DFT results

With r2SCAN, we obtain for Zr2WAl3 (space group R-3m) an interband ε2 at 3 eV of 16 and an interband ε2 at 5 eV of 7.6.
Calculations on monoclinic SrZn₂As₂O₈ (space group P2₁/c) with r2SCAN yield an effective mass of electrons along the crystallographic b axis of 0.43 m₀, a conduction-band effective mass along the [101̄] axis of 0.44 m₀ and a conduction-band effective mass at 4° from [101] of 0.45 m₀.
With r2SCAN, we obtain for orthorhombic Al₄RuMg (space group Pmma) an interband ε2 at 0.5 eV of 37, an interband ε2 at 0.75 eV of 23, an interband ε2 at 1 eV of 20, an interband ε2 at 1.25 eV of 20, an interband ε2 at 1.5 eV of 24 and an interband ε2 at 2 eV of 32.
With r2SCAN, we obtain for MnV2Se2S2 (space group C2/m) a shear modulus of 42.2 GPa, a Young modulus of 106 GPa, a Poisson's ratio of 0.26, a calculated density of 4.85 g/cm³, a bulk modulus under hydrostatic loading of 71.9 GPa and a universal anisotropy index A^U of 0.60.
Calculations on SrGeS2 (space group Pmc21) with r²SCAN shifted to the HSE06 gap yield a long-wavelength refractive index of 2.82, an electronic part of the relative permittivity (εel) of 7.94, a n at 589 nm of 3.08, a birefringence in the long-wavelength limit of 0.527, a refractive-index anisotropy at 589 nm of 1.007 and a direct-transition absorption onset at α = 1 × 10⁴ cm⁻¹ of 1.41 eV.
Calculations on rhombohedral ZrLiCs₂Br₆ (space group R3̄m) with r²SCAN+rVV10 yield an E_above_hull of 22 meV atom⁻¹, an E_coh per atom of 3.64 eV/atom and a calculated density of 4.38 g/cm³.
Calculations on cubic CoBa₂TeO₆ (space group Fm3̄m) with r²SCAN+U yield an absolute local spin moment on Co including SOC of 2.63 Bohr magnetons.
Calculations on SrRhCu3 (space group Cmcm) with r2SCAN yield a V/N of 17 Å³/atom.